Simulation summary

GaBiAl2O6 (R3, No. 146), (1,1) superlattice | r2SCAN+rVV10 | theoretical Eg 3.06 eV